First-principles data

Within HSE06, face-centered cubic Au is found to have a DOS near E_F (about ±0.4 eV) of 0.234 states/eV per atom.

Within LDA, CaLaSe2 in P4/mmm is found to have an E_f of -2.04 eV per atom.

Within r2SCAN+D3(BJ), Hf2S3Se in Pm is found to have an average volume per atom of 23.1 A^3/atom.

Cs2TeI4 in I4/mmm, tetragonal was studied in LDA, where its average volume per atom equals 46.6 A^3/atom.

Within LC-ωPBE, Sr4Te3 (strontium telluride) in R-3m, rhombohedral (P = 0.5 GPa) is found to have an average volume per atom of 40.0 A^3/atom.

MAX-phase Nb2GaC was studied in mBEEF, where its calculated bandgap equals 0.00 eV.

Within r2SCAN+D3(BJ)-ATM, CsBrF2 in Pnnm, orthorhombic is found to have an average volume per atom of 27.2 A^3/atom.

Hf2CSe in R3m, rhombohedral was studied in optB88-vdW, where its average volume per atom equals 15.9 A^3/atom.